Simulation summary

YSF (Pnma), -3% biaxial strain in the (001) plane, other dimensions held
functional: DFT (r2SCAN)
static dielectric constant: 10.7

MgSnF6 (magnesium hexafluorostannate) (P312)
functional: DFT (r2SCAN)
static dielectric constant: 5.1

KP3 (I4/mcm), on the lattice of RbP3
functional: r2SCAN+D3(BJ)-ATM
static dielectric constant: 8.6

Au2Al2S3Se (C2)
functional: DFT (r2SCAN)
static dielectric constant: 10.2

BeHgGeSe4 (I-4)
functional: DFT-PBEsol
remark: doubtful
static dielectric constant: 14.1

CsRbLiInH6 (P3m1), ε_biax = +0.8% in the (0001) plane
functional: DFT-PBEsol
static dielectric constant: 11.0

K2TeO4 (dipotassium tellurate) (I4/mmm)
functional: DFT-PBEsol
static dielectric constant: 13.4

ordered Hg0.2Zn0.8S (I-4)
functional: DFT-PBEsol
static dielectric constant: 10.7

Cu2HfBr6 (R-3)
functional: DFT-PBEsol
static dielectric constant: 10.5

Cd2Zn2SSe3 (P3m1)
functional: DFT (LDA)
remark: doubtful
static dielectric constant: 10.2

SrAl4O7 (strontium dialuminate) (C2/c), -2% [010] uniaxial strain
functional: DFT (r2SCAN)
static dielectric constant: 7.0

CuNbO3 (C2/m), under biaxial strain of +3% in the (100) plane, other dimensions fixed
functional: DFT-PBEsol
remark: doubtful
static dielectric constant: 18.5

Ag2B2SSe3 (C2)
functional: DFT-PBEsol
static dielectric constant: 11.2

AgScS2 (P3m1)
functional: DFT-PBEsol
static dielectric constant: 18.4

Rb3SeO4H (P-43m)
functional: DFT (r2SCAN)
static dielectric constant: 5.7

Sr3Zn3BiAs2H3 (R3)
functional: DFT-PBEsol
remark: doubtful
static dielectric constant: 18.6

LaLuNb2O8 (Cm), -2% biaxial strain in the (001) plane
functional: DFT (r2SCAN)
static dielectric constant: 35.5

InC3O6H3 (R3m)
functional: DFT-PBEsol
static dielectric constant: 15.9

ordered Cs1.5Rb0.5Te (P-4m2)
functional: r2SCAN+D3(BJ)
static dielectric constant: 5.7

Be3SO2 (Cmc21)
functional: DFT-PBEsol
static dielectric constant: 9.2

NaGaO2 (sodium metagallate) (R-3m), ε_biax = +1% in the (0001) plane
functional: DFT (r2SCAN)
static dielectric constant: 10.7

CsNaMg2AsP (Imm2)
functional: DFT (r2SCAN)
static dielectric constant: 11.9

SiS2 (silicon(IV) sulfide) (P3221)
functional: DFT (LDA)
static dielectric constant: 9.7

Li2ScO2F (P-3m1)
functional: DFT-PBEsol
static dielectric constant: 18.8